DFT results

Compound  Space group  System  Method  Remark  Result
Ga4B2As5Sb  P3m1  neutral As vacancy (site 1 of 5), 36-atom cell, from the pure elements  LDA  doubtful: it includes the strain energy of another functional's geometry  defect formation energy 3.57 eV
monoclinic Se12 Ta7  C2/m  -  r2SCAN+D3(BJ)  -  cell parameter a 5.951 angstrom; b-axis length 10.31 angstrom; cell length c 13.10 angstrom; crystal density 9.256 g/cm3; ⟨dNN⟩ 2.570 angstrom; β (conventional cell) 98.72 degrees